1. Al$_3$Sb$_2$As [P3m1], Sn at the Al position (next to 1 As and 3 Sb), 1 out of 12: PET-OMat-S (machine-learned potential) substitution energy E$_{sub}$ 0.8 eV
2. MgZn5S3Te3 [Pm], Ga substituting for Zn (site 2 of 5), 1 in 10: PET-OMat-S+D3(BJ) (machine-learned potential) substitution energy E$_{sub}$ 0.8 eV
3. zinc-blende SiGe, Ga at the Si position, 1 out of 16: SevenNet-l3i5 (machine-learned potential) substitution energy E$_{sub}$ 0.0 eV
4. BaGa$_4$Se$_7$ [Pc], Sb at the Se position (site 7 of 7), 1 out of 14: DFT (PBEsol) (remark: doubtful) substitution energy E$_{sub}$ 1.9 eV